First-principles data

gas-phase reaction TaBr3Cl2 + HCl → TaBr2Cl3 + HBr by ωB97M-V//ωB97X-D3(BJ) -> Eckart tunneling correction factor for the highest transition state at 100 °C 1.2, Eckart tunneling correction factor for the highest transition state at 200 °C 1.1, Eckart tunneling correction factor for the highest transition state at 300 °C 1.1, Eckart tunneling correction factor for the highest transition state at 400 °C 1.1
Rh (space group Fm-3m), free-standing wire, 1.67 nm across and running along [110],, 43-atom repeat unit, axial transport at 300 K by RPBE on rescaled r2SCAN geometries (remark: not checked against measurements; functionals differ widely on its moments) -> ballistic conductance for a Fermi level shift of -0.2 eV 46.6 G₀, ballistic conductance for a Fermi level shift of -0.1 eV 45.9 G₀, ballistic conductance for a Fermi level shift of +0.1 eV 44.3 G₀, ballistic conductance for a Fermi level shift of +0.2 eV 45.0 G₀